DFT results

crystal	symmetry	system	method	remark	mean outward shift of the defect site's first shell of neighbours [Å]	largest shift of a host atom [Å]
Sc4PAsBi2	P2/m	neutral Bi-on-As antisite, 32-atom cell	r²SCAN	-	0.137	0.148
intermetallic TaNbMoAl$_{9}$	Cm	neutral Al vacancy defect (Vac$_{Al}$) (next to 8 Al, 2 Nb and 2 Ta), supercell of 36 atoms	r²SCAN	-	-0.033	0.104
La2MoO6	P21/c	neutral O vacancy (site 3 of 3), 36-atom cell	HSE	doubtful: a label or description may not fit the structure that was computed	0.112	2.643
ScPb2BiO6	P21/c	neutral Sc-on-Pb antisite, 40-atom cell	GGA-PBEsol	-	-0.279	0.559